{"compound": "BiCO3", "space_group": "R3m", "method": "r2SCAN with spin-orbit coupling", "overall weight of one spin axis in the CB-edge spin texture with the r2SCAN meta-GGA [%]": 55, "valley splitting energy at the top of the valence band with the r2SCAN meta-GGA [meV]": 47}
{"compound": "Ge3As2Te6", "space_group": "Cm, monoclinic", "method": "r2SCAN with spin-orbit coupling", "overall weight of one spin axis in the CB-edge spin texture with the r2SCAN meta-GGA [%]": 85, "valley splitting energy at the top of the valence band with the r2SCAN meta-GGA [meV]": 71}